Formula  Space group  Case  Theory  Remark  Result  experiment
PtRh₃Mo₄  Cmm2, No. 35  -  GGA-PBEsol  without LO-TO splitting  top optical phonon 250 cm-1  -
HgPb₄Se₂Te₃  R3m, No. 160  -  DFT-LDA  -  lowest optical phonon at the zone centre (negative if imaginary) 30.98 cm⁻¹  -
ZnO2  Pa-3  -1.5% biaxial strain in the (001) plane  AM05  -  calculated smallest direct gap 2.398 eV  -
ZrSb₂  P4/nmm, No. 129  -  r2SCAN meta-GGA  -  phonon-limited resistivity at 300 K 37.0 μΩ cm  -
RuLuKH₆  F4̄3m, No. 216  -  GGA-PBEsol  -  static permittivity 20.4  -
CdNiCoMn  F4̄3m, No. 216  -  PET-OMat-S (machine-learned potential)  -  lowest optical phonon at the zone centre (negative if imaginary) 182.4 cm⁻¹  -
Cs2Sn2Br4ClI  Amm2  -  HSE06 hybrid DFT  -  mean electron mass 0.19 m_e  -
TiZrGe2As2  P4mm  -  HSE06 hybrid DFT  -  calculated band gap 0.00 eV  -
CuNa₂RbO₂  I4/mmm, No. 139  -  GAM  doubtful: it relaxed to a cell whose proportions differ from the given one's by over 8%; without LO-TO splitting  top optical phonon 563 cm-1  -
Ag₄HfMg  Cmmm, No. 65  under 3 GPa pressure  GGA-PBEsol  -  lowest optical phonon at the zone centre (negative if imaginary) 25.24 cm⁻¹  -
TiZr₃O  Pm3̄m, No. 221  -  WC  without LO-TO splitting  top optical phonon 523 cm-1  -
SnBaO₃  R3̄c, No. 167  -  GGA-PBEsol  doubtful: the cell may not be fully relaxed  static permittivity 22.5  SnBaO3 (Pm-3m): static permittivity 18 (298 K, at 2.5 MHz)